Computed values

adsorbate-free rutile-type SnO2(110), ordered monolayer of the carboxylic acid C7H6O2 (R-COOH → RCOO* + H*, R = phenyl, H* on a surface anion), 3.11 molecules/nm², 2 per cell by r²SCAN+rVV10 on rev-vdW-DF2 geometries (remark: this kind of calculation missed its lab check; sensitive to the slab's thickness; such changes were mostly too negative) => coating-induced work function change Δφ from the vacuum level shift under flat-band conditions -2.29 eV
clean Ta-terminated θ-TaN(0001), ordered monolayer of the amine C4H11N (R-NH2 → RNH2*, R = butyl) by optB88-vdW on rev-vdW-DF2 geometries (remark: this kind of calculation missed its lab check) => grafting density giving the lowest per-molecule energy (of 3.84, 4.48 and 5.38) 3.84 molecules/nm²
amorphous phase of In-Ga-Zn-O with 2:1:3 cation stoichiometry, H atom (neighbours In at 1.95 Å (which has 5 O), In at 1.99 Å (5 O); nearest O at 2.78 and 2.80 Å) at an O vacancy holding two H (charge +2; as one H on metal and a hydroxyl; the missing O was bonded to 2 In and 2 Zn; nearest metals In at 2.1 Å, In at 2.2 Å, Zn at 2.6 Å, Zn at 3.1 Å and Zn at 3.2 Å) by r2SCAN (remark: such values missed their lab check, which had only other elements; a learned potential made the glass; the sign means little, as η is near 1) => C_Q(²H) -0.028 MHz, EFG asymmetry parameter η 0.90
isolated Mo atom adsorbed at the B-type ledge of Ti(0001) (triangular microfacet geometry) by PBEsol (remark: the adatom is metastable, as it's lower once it enters or rearranges the surface; the program warned about an electronic state) => relative energy of the lower-edge step site (terrace = 0) -1.147 eV
H3O⁺-mediated Sn–O bond hydrolysis in Sn(OH)–OSnOH (SnO cluster model) in aqueous solution, 1 M etchant, +3 explicit H2O, hydrolytic cleavage by LC-ωPBE-D3(BJ)/SMD//B3LYP-D4 (remark: this method missed its lab check; rough, as its top isn't a saddle; the metal has fewer neighbors than in many solids, so may react far more easily than its film; the metal may hold too few waters; ωB97M-V's barriers on metals are below measured ones; forms with a further bridge, which can be much lower, were left out) => Gibbs free energy barrier at 25 °C (largest rise from the reactants or any preceding minimum) 36.9 kJ mol⁻¹, decadic logarithm of the Eyring–Polanyi rate per bond in s⁻¹ at 25 °C with etchant at 1 mol dm⁻³ 6.3
amorphous phase of In-Ga-Zn-O with 1:1:4 cation stoichiometry, O atom (bonded to 4 Zn at 1.89 to 2.06 Å), melt-quench model no. 5, without defects by r2SCAN (remark: such values missed their lab check; a learned potential made the glass) => C_Q(¹⁷O) 1.14 MHz, EFG asymmetry parameter η 0.76
a-HfO2 with OH coverage of 6.7 nm⁻², Si atom (bonded to O and 3 C) of intact adsorbed SiMe3(OH), areal coverage of 0.84 per square nanometer by HSE06 ΔSCF on r²SCAN+rVV10 geometries (remark: not checked against measurements; one small patch, and a learned potential made the glass) => core-level Si 2p3/2 binding-energy shift (relative to Si bonded to O and 3 C in gaseous SiMe3(OH)) -0.68 eV
reaction Ru(Me-amd)2(CO)2(g) + 2/5 (CH3)3CNH2(g) → Ru(s) + 16/5 CH3NHCHCH2(g) + 2 CO(g) + 3/5 N2(g), Me-amd: N,N'-dimethylacetamidinate by optB88-vdW//rev-vdW-DF2 (remark: this method missed its lab check, putting depositions too far uphill) => free energy change of the reaction at 300 °C, 1 bar of each gas -0.19 eV
additional boron atom in the amorphous Mo2C matrix, geometry-optimized from the largest cavities, site average by r2SCAN (remark: a learned potential made the glass) => B Bader charge at the local minimum -0.30 e, B Bader volume at the local minimum 8.2 Å^3, magnetic moment of B at rest (not at a saddle point) 0 μB, shortest interatomic distance from B after relaxation 1.72 Å
anatase TiO2 with 1 In for Ti and 1 F for O in 16 formula units, lowest arrangement found, stress-free, space group Pmm2 by r²SCAN+rVV10 (remark: not checked against measurements) => smallest unit cell dimension 3.786 Å, second-largest lattice parameter 3.787 Å, largest of the lattice constants a, b and c 9.692 Å, cell volume divided by the number of formula units 34.74 Å^3, maximum atomic displacement from ideal positions 0.41 Å
monoclinic ZrO2(001) hydroxylated to 7.5 bridged OH groups/nm², C atom (in C6H18HfN3; bonded to 3 H and N; one of 6 alike) of the adsorbed product of the step O-H* + Hf(NMe2)4 → O-Hf(NMe2)3* + HNMe2, areal coverage of 0.93 per square nanometer by r²SCAN on r²SCAN+rVV10 geometries (remark: the product may have lower forms) => Bader charge on C in the ground state 0.46 e, final-state partial charge on C from Bader analysis, including the charge of the core hole -0.74 e, change in adsorbate Bader electron population from the ground state to the core-hole state (overestimates electron transfer) 0.16, range (max − min) of C 1s shifts over like atoms in the initial-state approximation 0.51 eV
transition state for the gas-phase protolysis reaction SiCl(CH3)3 + CH3SH → Si(CH3)3(SCH3) + HCl, S = 0 pathway by ωB97X-D3(BJ) => length of the developing hydrogen–chlorine bond 2.21 Å, H–Cl Mayer bond order (forming bond) 0.09
bixbyite O3Y2, defect pair of a germanium-for-yttrium substitution and hydrogen in an interstitial position, charge +2, on the Y site with 6 O at 2.25 to 2.33 Å, atom: Y with 6 O at 2.22 to 2.42 Å and 1 H at 2.33 Å, 2.3 Å from the defect by r2SCAN => ground-state Bader charge of Y 2.20 e, defect-induced change in the Bader charge on yttrium 0.00 e
electron-induced ion-pair dissociation of gaseous Cr(CO)5(OH2) into CO⁺ and Cr(CO)4(OH2)⁻ by PBE0-D3(BJ)//ωB97X-D3(BJ) (remark: not checked against measurements) => 0 K thermochemical limit for the reaction 14.19 eV
indium phosphide InP, defect pair of a magnesium-for-indium substitution and a phosphorus-on-indium antisite defect, charge +1, Cs symmetry, local vibrational mode: the 8th highest of 12 found about its light atoms, in a phonon gap by r2SCAN (remark: its lab check passed, but had no case like this; further local modes may be missing) => harmonic wavenumber 209 cm⁻¹, harmonic mode frequency ω (defect Mg as ²⁶Mg instead of ²⁴Mg) 207 cm⁻¹
Si–N bond-breaking reaction between HF2⁻ and a cluster mimicking silicon nitride (SiF3-NHSi(NH2)3) under aqueous conditions, 1 M etchant, 3 more waters treated explicitly, associative channel, distinct from the lowest-lying path found by LC-ωPBE-D3(BJ)/SMD//B3LYP-D4 (remark: this method missed its lab check; ωB97M-V's Si-N barriers are far below those from measured etch rates) => Gibbs free energy barrier at 25 °C (largest rise from the reactants or any preceding minimum) 54.7 kJ mol⁻¹
reaction ScCp3(g) + 1/2 Si2H6(g) → ScSi(s) + 3 CpH(g) by ωB97M(2) with measured sublimation enthalpies and rev-vdW-DF2's formation energy of the solid (remark: the same calculation in ωB97M-V missed its lab check) => ΔH_298K for the reaction 1.51 eV
tungsten silicide WSi2 (space group I4/mmm), Si-rich by 0.2 at.% by r²SCAN + dilute-defect thermodynamics (remark: this method missed its lab check on diffusion in compounds; a lower path may exist; uses lower magnetic states in which it wasn't relaxed; may not be converged with the cell's size) => total effective activation energy Qc for diffusion parallel to the c axis by the W antisite/vacancy defect pair at 300 °C, sum of formation and migration terms 12.90 eV, effective Ea of diffusion by the divacancy mechanism at 300 °C, c direction, sum of formation and migration energies 8.26 eV
bilayer α-In2Se3-type In2S3 with neither fourfold side at the interface, sliding from AbBcA BaCcB to AbBcA CbAaC stacking, strain: +2% biaxial, stacking order: bottom → top, anions: uppercase by r²SCAN+rVV10 (remark: not checked against measurements; a change to the β form may be easier than sliding) => barrier height along the sliding path 25.18 meV per unit cell, barrier height per unit area along the sliding path 1.868 meV Å⁻²
Si dangling bond back-bonded to three O atoms near the Si(001)/SiO2 interface, model 2, 2.6 Å into the amorphous SiO2 from interface 1, total charge 0, reaction: Si-Cl + H2O → Si-OH + HCl by RPBE (remark: one path at one site in one model; not checked against measurements) => EIS − [E(neutral passivated site) + E(H2O, gas)] 0.26 eV, energy of the activated complex (ref. charge-neutral passivated site alone and free H2O) 1.51 eV, product-state energy referenced to the isolated neutral passivated defect and gaseous H2O -0.33 eV
Si-alloyed polar Pca2₁ Hf0.75Zr0.25O2 with Si on 6.25% of cation sites, zero stress, one Hf23Zr7Si2O64 special quasirandom structure (SQS) by PBEsol (remark: not checked against measurements; uncertain, as one strain is very soft) => Hill average of the bulk modulus, KH 186 GPa, shear modulus (Voigt–Reuss–Hill average) 84 GPa
otherwise bare anatase TiO2(001) slab carrying 0.8 adsorbed HBr per nm², 1.28 nm² surface cell by rev-vdW-DF2//r²SCAN+rVV10 (remark: a rebuilt layer, which a real surface needn't reach; the starting surface has a lower form) => ΔV_vac relative to the unmodified surface, referenced to the bulk-like potential in the slab interior 0.52 eV
bare Al(111), ordered monolayer of the thiol C2H6S (R-SH → RS* + ½ H2, R = ethyl) by r²SCAN+rVV10 on rev-vdW-DF2 geometries (remark: not checked against measurements; a thicker slab binds a little more weakly; a small difference, which magnifies errors) => grafting energy per additional molecule between grafting densities of 3.63 and 4.15 nm⁻² (negative = favourable) -0.8 eV, grafting energy per additional molecule between grafting densities of 4.15 and 4.84 nm⁻² (negative = favourable) -1.3 eV
orthorhombic Sb2Se3, copper in an interstitial position by HSE06 (remark: a lower state may be missing; less sure for a partly filled d or f shell; a charge may not be stable; this method missed its lab check) => trap level Et − Ev (+3/+1) 0.13 eV, trap depth Ec − Et (+3/+1) 1.31 eV
CSi (space group P6_3mc), Cl_C at the C core of the basal-plane 90° Shockley partial dislocation, 4H polytype, Burgers vector 1/3⟨1-100⟩, line along ⟨11-20⟩, glide plane (0001), core structure: glide set, with the single-period reconstruction, one defect per 12.3 Å of line by HSE06 on r²SCAN geometries (remark: not checked against measurements) => ε(+1/0) − E_VBM in the bulk 2.52 eV, ε(0/-1) − E_VBM in the bulk 2.86 eV
a-In-Ga-O (cation ratio In:Ga = 1:2), O atom (of a hydroxyl; neighbours Ga at 1.85 Å (which has 4 O), In at 2.35 Å (6 O), In at 2.49 Å (6 O); H at 1.013 Å; 1.01 Å from the defect) at interstitial H (charge +1; as a hydroxyl; nearest metals Ga at 2.4 Å, In at 2.8 Å, Ga at 2.8 Å, In at 3.0 Å and Ga at 3.1 Å) by r²SCAN with a full core hole (remark: such values missed their lab check; a learned potential made the glass) => E_onset(with defect) − E_onset(without defect) for the same atom's O K-edge absorption 1.96 eV, centre-of-gravity shift of the O K-edge absorption spectrum with respect to the same atom in the defect-free cell 1.10 eV
Ge3≡Ge• dangling bond near the Al2O3/Ge(001) interface, 0.7 Å into the Ge from interface 1, the upper (001) face of Ge against Al2O3, total charge 0, reaction: among the atoms of Ge-H + HF, a step that breaks Ge-F, Ge-H, Ge-O, Al-O, O-Al and O-H and forms Ge-O, Ge-O, Ge-F, Al-O, Al-O, Al-F and H-H by HISS (remark: one path at one site in one model; a more direct path may be much lower; an end point may not be fully relaxed; may include a change elsewhere in the stack; more than one step, with one saddle converged; the path dips below its start; not checked against measurements) => energy barrier from the initial state to the transition state 1.66 eV
bixbyite In2O3 (space group Ia-3), N on O's site next to a vacancy of In, on the In site with 6 O neighbours at a mean 2.19 Å, net spin 0 μB at charge +2 and 1 μB at charge +1 by HSE06 (remark: it has rearranged away from the named sites; one charge is never the lowest (negative U); the host also self-traps holes; such energies were too low in their lab check) => vertical PL energy, valence band hole captured by the defect at q = +1 0.89 eV
gaseous CHCl, name: chloromethylene by binary-encounter-Bethe (BEB) theory on G0W0 levels//ωB97X-D3(BJ) (remark: not checked against measurements; a ground state's spin is unsure) => k_ion (Maxwellian electrons, kBT = 2 eV) 1.5e-16 m³/s, k_ion (Maxwellian electrons, kBT = 3 eV) 1.2e-15 m³/s, k_ion (Maxwellian electrons, kBT = 5 eV) 7.8e-15 m³/s, k_ion (Maxwellian electrons, kBT = 10 eV) 4.1e-14 m³/s
corundum (Al2O3), rhodium-for-aluminum substitution, charge -2, spin 1, about C3 symmetry, nucleus: O with 3 Al at 1.78 to 1.91 Å and 1 Rh at 2.27 Å, 2.27 Å from the atom with the most spin, mean of 3 alike by HSE06 => ¹⁷O HFC principal value Aii (lowest in magnitude) -26.1 MHz, ¹⁷O HFC principal value Aii (second largest in magnitude) -26.2 MHz, largest-magnitude principal value of the ¹⁷O hyperfine tensor -42.8 MHz, core contribution to the ¹⁷O Fermi contact term 3.65 MHz
wurtzite GaN (space group P63mc), Li on Ga's site next to Si on Ga's site, charge 0, spin 1/2, about Cs symmetry, nucleus: N with 4 Ga at 1.95 to 1.96 Å, 2.99 Å from the atom with the most spin, mean of 2 alike by HSE06 => site-projected net spin of p character (PAW sphere) 0.033 electrons
reaction AlH3(N(CH3)3)* → AlH2(N(CH3)3)* + H* on Al-terminated θ-CuAl2(001) precovered with 21.9 Cu per nm², surface cell area 1.46 nm² by rev-vdW-DF2 (remark: this method missed its lab check on clean surfaces' barriers; the surface itself rearranges; the layer rearranges into a lower form than its reference; an adsorbed state may be short-lived; it may split as it lands; the layer has a lower arrangement that the search missed; counts from the reactant's rearranged layer; the layer is metastable) => ETS − EIS, with the adsorbed reactant as initial state 0.05 eV